First-principles data

At the r2SCAN+rVV10 level, a surface Al atom (bonded to 3 O, and to F of the adsorbate; 0.6 Å below the adsorbate-free surface's top heavy atom) beside reacted HF (split into F (on Al) and H (on O)) on bare amorphous Al2O3 (coverage 0.90 per nm²) (remark: one small patch, and a learned potential made the glass; other products may be lower) shows a minimum Al–O bond length of 1.67 Å, a largest bond length d(Al–O) of 1.88 Å and a bond length between surface Al and adsorbate F of 1.68 Å.